PtTe in R3̄m by PBE+rVV10L → density of states N(E) averaged over approximately EF ± 0.2 eV 0.477 states/eV per atom, average Fermi velocity 8.306 10⁵ m/s
rock salt silver fluoride, uniaxial strain ∥ [001]: +2.4% by TPSS (remark: doubtful) → density of states N(E) averaged over approximately EF ± 0.2 eV 0.178 states/eV per atom
Li3In2 in R-3m by LAK → density of states N(E) averaged over approximately EF ± 0.2 eV 0.204 states/eV per atom
ScGaSb₂ in R3̄m by r2SCAN+rVV10 → density of states N(E) averaged over approximately EF ± 0.2 eV 0.548 states/eV per atom, average Fermi velocity 6.356 10⁵ m/s